Simulation summary

Formula	Symmetry	System	Theory	Remark	Result
CuPb2Sn	I4/mcm	(001) surface, slab: large	r2SCAN meta-GGA	-	adsorption energy of H by r2SCAN 0.57 eV
(131) PtNi2B3 surface	No. 63	slab: large	r2SCAN meta-GGA	-	adsorption energy of H by r2SCAN -0.73 eV; adsorption energy of S by r2SCAN -1.40 eV; adsorption energy of H less that of S by r2SCAN 0.67 eV
(100) Zr3HfO surface	No. 221	-	r2SCAN meta-GGA	-	adsorption energy of H by r2SCAN -0.95 eV
Nb2TaGe6	No. 21	slab: large	r2SCAN meta-GGA	−0.40 eV on another face	adsorption energy of H by r2SCAN -0.14 eV
(100) NbTi3C4 surface	No. 221	slab: large	r2SCAN meta-GGA	-	adsorption energy of H by r2SCAN -0.38 eV
(0001) Al2MgGe2 surface	No. 164	slab: large	r2SCAN meta-GGA	-	adsorption energy of H by r2SCAN -0.14 eV; adsorption energy of N by r2SCAN 0.09 eV; adsorption energy of H less that of N by r2SCAN -0.23 eV
Mn2FeAl3	P4/mmm	(103) surface, slab: large	r2SCAN meta-GGA	-	adsorption energy of H by r2SCAN -0.50 eV
(011) Ni14VSi surface	No. 47	-	r2SCAN meta-GGA	-	adsorption energy of H by r2SCAN -0.69 eV; adsorption energy of NH2 by r2SCAN -0.98 eV; adsorption energy of H less that of NH2 by r2SCAN 0.29 eV